Relaxed structures from a DFT study of As on Al's site at the As core of the 90° Shockley partial in AlAs (F-43m)

They can include metastable forms and reference structures, such as a clean host or a free molecule. Learned potentials proposed many of the starting structures, and made any amorphous part.

The defect in the dipole's cell (Al287As289, charge -3, net moment 1 μB), relaxed in r2SCAN:
576
Lattice="19.6482 -19.728 0.0167 22.0094 19.728 -0.0284 0 0 16.0645" pbc="T T T"
As 20.431 -16.848 0.034
Al 22.726 -16.016 0.029
As 15.677 -13.565 0.023
As 22.634 -13.552 0.019
Al 18 -12.741 0.022
Al 24.922 -12.684 0.006
As 10.993 -10.269 0.028
As 17.986 -10.272 0.016
As 24.908 -10.234 0.005
Al 13.328 -9.437 0.01
Al 20.31 -9.448 0.013
As 20.363 -6.984 0.012
As 27.252 -6.974 0
Al 15.725 -6.156 0.009
Al 29.562 -6.167 0.008
Al 8.619 -6.125 0.024
Al 22.687 -6.148 0.006
As 8.526 -3.667 0.027
As 15.858 -3.698 0.005
As 22.831 -3.688 0.006
As 29.627 -3.703 0.004
Al 3.827 -2.857 0.022
Al 18.221 -2.879 0.012
Al 25.168 -2.847 -0.003
As 18.57 -0.436 0.008
Al 7.935 0.41 0.048
Al 20.888 0.419 0.011
Al 27.856 0.484 0.008
As 35.467 2.82 0.019
As 21.183 2.872 0.005
As 28.219 2.917 0.006
Al 16.681 3.748 0.002
Al 23.514 3.716 0.01
Al 37.785 3.69 0.007
As 30.642 6.138 0.022
As 16.755 6.187 -0.003
As 23.63 6.178 0.004
Al 19.051 6.997 -0.002
Al 25.96 7.004 0.01
Al 32.991 6.961 0.009
As 19.075 9.445 -0.009
As 25.999 9.468 0.002
Al 14.47 10.209 -0.016
Al 21.373 10.285 -0.006
Al 28.33 10.289 0.006
As 14.454 12.646 -0.015
As 21.337 12.74 -0.013
As 28.305 12.755 -0.005
Al 23.639 13.574 -0.008
As 23.531 16.03 -0.012
Al 31.947 -2.969 0.091
As 3.467 -0.409 0.097
Al 1.132 0.423 0.056
Al 30.638 3.65 0.068
Al 13.964 0.613 0.262
As 32.523 -0.588 0.554
Al 11.643 0.61 1.371
As 34.8 -0.629 1.743
As 12.264 -3.582 1.868
As 10.959 2.937 1.926
As 16.956 -16.859 2.044
Al 19.265 -16.025 2.042
As 19.165 -13.563 2.032
As 26.065 -13.511 1.998
Al 14.464 -12.784 2.033
Al 21.476 -12.735 2.026
As 14.477 -10.292 2.024
As 21.459 -10.273 2.02
As 28.34 -10.256 1.998
Al 16.812 -9.46 2.026
Al 30.651 -9.485 2.005
Al 9.834 -9.409 2.043
Al 23.768 -9.431 2.017
As 16.867 -6.986 2.029
As 23.815 -6.974 2.015
As 30.645 -7.05 2.01
As 9.849 -6.91 2.031
Al 32.962 -6.329 2.032
Al 19.208 -6.165 2.022
Al 12.199 -6.069 1.963
Al 26.129 -6.146 2.012
As 5.043 -3.665 2.036
As 19.35 -3.703 2.028
As 26.246 -3.689 2.014
Al 35.171 -3.055 1.965
Al 21.697 -2.861 2.016
Al 28.562 -2.862 2.034
Al 14.707 -2.827 1.996
As 22.002 -0.408 2.022
As 28.874 -0.411 2.019
Al 17.533 0.396 2.042
Al 24.354 0.432 2.004
Al 39.3 0.408 2.018
As 4.227 2.878 2.015
As 17.762 2.855 2.007
As 24.671 2.888 2.01
Al 34.161 3.546 2.032
Al 20.062 3.7 2.017
Al 27.034 3.714 2.024
Al 6.486 3.768 1.973
Al 13.227 3.796 1.972
As 34.142 6.063 2.011
As 13.293 6.231 1.999
As 20.178 6.159 2.007
As 27.125 6.183 2.019
Al 8.713 7.031 1.961
Al 15.604 6.982 2
Al 22.487 7.001 2.013
Al 29.477 6.982 2.034
As 15.619 9.421 1.995
As 22.527 9.463 2.004
As 29.512 9.468 2.016
Al 17.915 10.249 1.994
Al 24.842 10.299 2.01
As 17.879 12.694 1.982
As 24.818 12.762 2.003
Al 20.162 13.552 1.99
Al 27.139 13.599 2.008
As 20.045 16.005 1.979
Al 22.326 16.854 1.988
As 21.992 19.307 2.006
As 32.933 -3.926 2.079
Al 7.366 -2.788 2.069
As 15.259 -0.43 2.071
Al 4.657 0.431 2.078
As 31.727 2.81 2.106
As 7.037 -0.337 2.192
Al 31.199 0.379 2.342
As 11.785 -0.391 3.682
Al 11.204 -2.765 3.936
As 20.437 -16.851 4.043
Al 22.734 -16.018 4.04
As 15.646 -13.613 4.038
As 22.631 -13.557 4.031
Al 17.972 -12.769 4.037
Al 24.929 -12.72 4.022
As 10.992 -10.296 4.044
As 17.973 -10.298 4.03
As 24.904 -10.263 4.021
Al 20.297 -9.463 4.027
Al 13.313 -9.423 4.026
Al 27.209 -9.441 4.011
As 20.356 -7 4.025
As 27.233 -6.993 4.019
As 13.343 -6.926 4.003
Al 22.676 -6.154 4.022
Al 29.544 -6.198 4.024
Al 15.703 -6.137 4.035
Al 8.691 -6.011 4.042
As 29.607 -3.758 4.033
As 36.293 -3.8 4.006
As 15.809 -3.668 4.045
As 22.816 -3.696 4.023
As 8.721 -3.493 4.048
Al 3.797 -2.866 4.031
Al 18.196 -2.866 4.033
Al 25.143 -2.851 4.026
As 3.444 -0.415 4.031
As 25.442 -0.4 4.022
As 38.083 -0.437 3.952
Al 35.597 0.278 4.001
Al 1.112 0.418 4.026
Al 14.08 0.385 4.043
Al 20.889 0.416 4.047
Al 27.787 0.429 4.043
As 35.381 2.76 4.027
As 14.315 2.858 3.965
As 21.195 2.871 4.022
As 28.165 2.88 4.044
As 7.56 3.02 4.006
Al 37.719 3.634 4.016
Al 16.617 3.671 4.003
Al 23.526 3.714 4.021
Al 9.86 3.792 3.956
As 16.726 6.126 4
As 9.855 6.237 3.96
As 23.643 6.18 4.018
Al 32.98 6.925 4.032
Al 12.154 7.023 4.001
Al 19.025 6.968 4.01
Al 25.973 7.017 4.026
As 19.06 9.423 4.001
As 12.152 9.456 4
As 26.021 9.489 4.017
Al 14.472 10.202 4.009
Al 21.358 10.272 4.008
Al 28.356 10.325 4.023
As 14.458 12.624 4.018
As 21.323 12.729 3.998
As 28.366 12.814 4.012
Al 16.729 13.493 3.995
Al 23.624 13.566 4.004
As 23.506 16.022 3.996
Al 18.874 16.854 3.979
Al 31.898 -2.919 4.085
As 18.554 -0.421 4.093
Al 30.564 3.655 4.112
As 30.621 6.138 4.056
As 32.309 -0.546 4.236
Al 8.05 0.622 4.282
Al 10.367 0.608 5.391
As 10.974 2.942 5.942
As 16.932 -16.878 6.045
Al 19.245 -16.043 6.045
As 19.154 -13.576 6.043
As 26.061 -13.515 6.042
Al 14.449 -12.802 6.045
Al 21.467 -12.745 6.039
As 14.471 -10.307 6.028
As 21.45 -10.281 6.036
As 28.342 -10.266 6.014
Al 16.806 -9.474 6.036
Al 30.652 -9.484 6.024
Al 9.832 -9.419 6.049
Al 23.759 -9.438 6.025
As 30.651 -7.054 6.025
As 16.868 -7.004 6.029
As 23.803 -6.981 6.031
As 9.846 -6.919 6.045
Al 32.96 -6.292 6.037
Al 19.206 -6.176 6.032
Al 26.117 -6.153 6.026
Al 12.194 -6.073 6.029
As 5.016 -3.696 6.029
As 19.35 -3.717 6.031
As 26.231 -3.698 6.038
As 12.253 -3.582 6.029
Al 35.186 -2.954 6.035
Al 21.693 -2.872 6.034
Al 28.549 -2.872 6.04
Al 7.327 -2.806 6.037
As 22.011 -0.422 6.037
Al 24.331 0.435 6.028
Al 39.249 0.383 5.979
As 4.214 2.88 6.036
As 17.734 2.853 6.021
As 24.655 2.889 6.037
Al 13.262 3.726 5.982
Al 20.05 3.689 6.022
Al 27.011 3.715 6.049
Al 6.483 3.763 6.038
As 34.133 6.031 6.036
As 13.288 6.176 5.994
As 20.169 6.151 6.019
As 27.118 6.183 6.04
Al 15.601 6.945 6.007
Al 8.713 7.019 5.979
Al 22.481 6.992 6.023
As 15.63 9.378 5.997
As 22.519 9.454 6.016
As 29.507 9.467 6.038
Al 17.916 10.239 6.008
Al 24.835 10.287 6.022
As 17.886 12.684 6
As 24.805 12.748 6.011
Al 20.162 13.558 6.002
Al 27.124 13.577 6.013
As 20.049 16.013 5.988
Al 22.327 16.862 6.001
As 21.99 19.316 5.999
As 32.951 -3.885 6.056
Al 14.665 -2.805 6.07
As 34.825 -0.578 6.101
As 6.755 -0.407 6.109
As 28.846 -0.428 6.059
Al 4.481 0.417 6.072
Al 17.357 0.407 6.082
As 31.712 2.751 6.114
Al 34.137 3.497 6.063
Al 29.469 6.982 6.064
As 14.973 -0.356 6.193
Al 31.248 0.267 6.225
As 10.224 -0.407 7.686
Al 10.842 -2.788 7.942
As 22.627 -13.561 8.046
Al 24.914 -12.696 8.035
As 17.974 -10.287 8.048
As 24.896 -10.248 8.035
Al 13.317 -9.455 8.038
Al 20.298 -9.458 8.045
Al 27.206 -9.449 8.021
As 13.369 -6.973 8.015
As 20.35 -6.995 8.046
As 27.228 -7.004 8.03
Al 15.719 -6.164 8.038
Al 22.673 -6.157 8.042
Al 29.539 -6.219 8.029
As 29.603 -3.784 8.037
As 36.316 -3.817 8.029
As 15.853 -3.705 8.034
Al 3.82 -2.858 8.046
Al 18.215 -2.883 8.04
Al 25.139 -2.856 8.05
As 18.561 -0.439 8.032
As 38.247 -0.444 8.039
Al 20.877 0.418 8.026
Al 27.729 0.431 8.028
As 7.623 2.883 8.018
As 21.18 2.87 8.036
As 14.396 3.009 8.018
Al 16.683 3.745 8.032
Al 23.511 3.714 8.043
Al 37.734 3.656 8.03
Al 9.876 3.772 7.956
As 9.849 6.215 7.983
As 16.755 6.183 8.027
As 23.628 6.176 8.037
Al 32.972 6.921 8.041
Al 12.157 6.985 8.003
Al 19.05 6.997 8.028
Al 25.959 7.001 8.047
As 12.158 9.42 8.002
As 19.072 9.445 8.022
As 25.997 9.466 8.035
Al 14.482 10.161 8.001
Al 21.369 10.286 8.023
Al 28.328 10.283 8.046
As 14.482 12.577 7.984
As 21.331 12.741 8.013
As 28.304 12.751 8.029
Al 16.74 13.483 8.015
Al 23.634 13.575 8.019
As 23.524 16.031 8.009
Al 18.897 16.834 8.008
As 20.425 -16.856 8.052
Al 22.719 -16.024 8.053
As 15.656 -13.594 8.053
Al 17.979 -12.757 8.051
As 10.985 -10.298 8.059
Al 8.617 -6.127 8.054
As 8.525 -3.669 8.056
As 22.809 -3.699 8.052
Al 31.91 -3.005 8.081
As 3.451 -0.411 8.112
As 25.394 -0.402 8.051
Al 35.861 0.28 8.094
Al 1.107 0.414 8.054
Al 7.933 0.406 8.075
As 35.427 2.759 8.055
As 28.152 2.875 8.063
Al 30.564 3.609 8.116
As 30.622 6.107 8.076
As 32.155 -0.61 8.328
Al 13.965 0.611 8.291
Al 11.644 0.607 9.402
As 12.262 -3.584 9.898
As 26.062 -13.517 10.027
As 28.34 -10.27 10.024
Al 30.658 -9.522 10.028
Al 23.766 -9.436 10.048
As 30.666 -7.096 10.014
As 23.811 -6.98 10.049
Al 32.995 -6.414 10.014
Al 26.126 -6.161 10.039
Al 12.197 -6.071 9.99
As 33.026 -4.039 9.984
Al 28.565 -2.867 10.023
Al 35.192 -2.925 10.02
Al 14.705 -2.827 10.025
As 34.708 -0.547 10.047
As 28.758 -0.421 10.05
Al 24.27 0.445 10.041
Al 39.355 0.41 10.026
As 4.223 2.875 10.041
As 10.959 2.934 9.959
As 17.759 2.855 10.042
Al 20.061 3.698 10.049
Al 6.483 3.762 10.002
Al 13.227 3.792 10.005
As 34.138 6.046 10.046
As 13.292 6.227 10.032
As 20.175 6.157 10.039
Al 8.711 7.02 9.991
Al 15.607 6.971 10.036
Al 22.484 7.001 10.045
As 15.623 9.406 10.031
As 22.524 9.463 10.035
Al 17.917 10.241 10.033
Al 24.839 10.3 10.041
As 17.888 12.685 10.028
As 24.816 12.763 10.031
Al 20.168 13.549 10.024
Al 27.136 13.601 10.038
As 20.064 16 10.015
Al 22.34 16.851 10.021
As 22.033 19.305 10.035
As 16.964 -16.86 10.056
Al 19.268 -16.026 10.06
As 19.169 -13.563 10.056
Al 14.459 -12.79 10.063
Al 21.478 -12.736 10.053
As 14.473 -10.297 10.054
As 21.459 -10.275 10.05
Al 16.808 -9.463 10.057
Al 9.831 -9.413 10.068
As 16.86 -6.99 10.06
As 9.847 -6.913 10.059
Al 19.2 -6.169 10.055
As 5.041 -3.663 10.063
As 19.332 -3.707 10.062
As 26.251 -3.706 10.063
Al 21.674 -2.864 10.053
Al 7.364 -2.788 10.098
As 15.259 -0.43 10.102
As 21.943 -0.41 10.059
Al 4.652 0.429 10.095
Al 17.534 0.396 10.073
As 31.747 2.725 10.137
As 24.653 2.892 10.057
Al 34.18 3.52 10.06
Al 27.022 3.711 10.076
As 27.12 6.18 10.06
Al 29.479 6.963 10.085
As 29.512 9.454 10.056
As 7.034 -0.338 10.218
Al 31.116 0.29 10.362
As 11.786 -0.391 11.715
Al 35.921 0.367 11.909
Al 27.22 -9.444 12.037
As 27.255 -6.99 12.042
As 13.342 -6.919 12.033
Al 29.592 -6.266 12.027
As 29.668 -3.803 12.034
As 36.313 -3.779 12.031
As 31.963 -2.9 12.015
Al 11.204 -2.765 11.967
As 25.345 -0.404 12.05
As 38.279 -0.426 12.041
Al 27.65 0.443 12.019
As 14.314 2.859 12
As 7.557 3.021 12.038
Al 16.616 3.672 12.04
Al 37.785 3.688 12.035
Al 9.858 3.791 11.988
As 16.723 6.128 12.042
As 9.855 6.236 11.994
Al 12.156 7.018 12.036
Al 19.026 6.962 12.045
As 19.063 9.415 12.037
As 12.157 9.452 12.037
As 26.02 9.493 12.049
Al 14.481 10.192 12.045
Al 21.36 10.269 12.042
As 14.476 12.618 12.04
As 21.329 12.726 12.032
As 28.365 12.818 12.041
Al 16.744 13.506 12.031
Al 23.629 13.565 12.038
As 23.517 16.021 12.031
Al 18.912 16.848 12.019
As 20.441 -16.845 12.069
Al 22.739 -16.015 12.07
As 15.682 -13.569 12.066
As 22.637 -13.554 12.061
Al 18.002 -12.744 12.064
Al 24.935 -12.718 12.052
As 10.992 -10.283 12.071
As 17.987 -10.278 12.061
As 24.912 -10.26 12.051
Al 20.308 -9.454 12.058
Al 13.317 -9.414 12.053
As 20.358 -6.993 12.057
Al 22.676 -6.154 12.054
Al 15.702 -6.133 12.067
Al 8.691 -6.01 12.07
As 15.804 -3.665 12.078
As 22.805 -3.697 12.056
As 8.72 -3.491 12.078
Al 3.806 -2.865 12.064
Al 18.188 -2.864 12.069
Al 25.127 -2.859 12.052
As 3.467 -0.413 12.063
As 18.542 -0.419 12.133
Al 1.146 0.428 12.051
Al 14.082 0.385 12.077
Al 20.873 0.421 12.097
As 35.474 2.828 12.053
As 21.188 2.873 12.061
As 28.192 2.869 12.084
Al 30.636 3.588 12.143
Al 23.516 3.721 12.063
As 30.644 6.094 12.1
As 23.638 6.186 12.054
Al 32.988 6.944 12.05
Al 25.968 7.022 12.06
Al 28.355 10.33 12.053
Al 8.047 0.622 12.311
As 31.026 -0.584 12.862
Al 10.365 0.608 13.423
As 34.876 -0.458 13.923
As 28.346 -10.259 14.049
Al 32.964 -6.322 14.044
As 26.248 -3.719 14.042
Al 28.559 -2.884 14.038
Al 35.17 -2.912 14.002
As 28.785 -0.445 13.969
Al 39.387 0.426 14.033
As 10.973 2.943 13.975
Al 13.261 3.729 14.017
As 13.287 6.181 14.033
Al 8.715 7.023 14.013
Al 15.597 6.957 14.049
Al 17.919 10.232 14.042
As 17.896 12.677 14.028
As 24.808 12.75 14.046
Al 20.175 13.55 14.039
Al 27.127 13.581 14.045
As 20.07 16.006 14.028
Al 22.349 16.859 14.042
As 16.967 -16.85 14.082
Al 19.276 -16.023 14.082
As 19.172 -13.558 14.076
As 26.063 -13.511 14.076
Al 14.513 -12.729 14.072
Al 21.483 -12.735 14.072
As 14.498 -10.253 14.06
As 21.461 -10.273 14.068
Al 30.658 -9.488 14.062
Al 9.833 -9.409 14.078
Al 16.831 -9.444 14.068
Al 23.768 -9.435 14.057
As 16.879 -6.981 14.062
As 23.813 -6.98 14.058
As 30.655 -7.05 14.07
As 9.846 -6.912 14.076
Al 19.216 -6.163 14.066
Al 26.129 -6.167 14.052
Al 12.195 -6.068 14.062
As 32.941 -3.88 14.085
As 5.019 -3.692 14.065
As 19.352 -3.707 14.064
As 12.252 -3.578 14.062
Al 21.693 -2.864 14.068
Al 7.331 -2.804 14.071
Al 14.665 -2.803 14.105
As 6.759 -0.404 14.146
As 22.01 -0.415 14.085
Al 4.486 0.422 14.112
Al 17.355 0.409 14.125
Al 24.328 0.447 14.083
As 4.212 2.884 14.071
As 17.731 2.853 14.058
As 24.665 2.898 14.071
Al 20.046 3.689 14.061
Al 27.026 3.72 14.069
Al 34.297 3.69 14.075
Al 6.482 3.766 14.072
As 20.168 6.15 14.055
As 27.123 6.188 14.068
As 34.202 6.164 14.062
Al 22.479 6.994 14.058
Al 29.477 6.985 14.079
As 15.623 9.396 14.05
As 22.521 9.455 14.051
As 29.511 9.47 14.062
Al 24.836 10.29 14.055
As 22.078 19.32 14.05
As 14.972 -0.354 14.23
As 31.958 2.862 14.173
Al 32.616 0.457 14.374
As 10.224 -0.405 15.719
Al 35.966 0.374 15.923
As 13.374 -6.959 16.05
As 36.294 -3.805 16.001
Al 10.844 -2.786 15.977
As 38.289 -0.436 16.03
Al 9.877 3.779 15.99
As 9.851 6.224 16.017
Al 12.158 6.999 16.041
As 12.156 9.439 16.048
Al 16.74 13.483 16.022
Al 18.896 16.831 16.026
Al 27.22 -9.427 16.058
As 25.498 -0.394 16.055
As 7.623 2.887 16.052
As 14.395 3.01 16.052
